Formula & Space group & Method & Result \\
\hline
V$_{2}$CoB$_{2}$ & P4/mbm & r2SCAN meta-GGA & average volume of vanadium atoms by Bader partitioning 8.5 Å³; average volume of cobalt atoms by Bader partitioning 11.2 Å³; average volume of boron atoms by Bader partitioning 9.2 Å³ \\
ThPb3 & Pm-3m & r2SCAN meta-GGA & average volume of thorium atoms by Bader partitioning 26.0 Å³; average volume of lead atoms by Bader partitioning 30.4 Å³ \\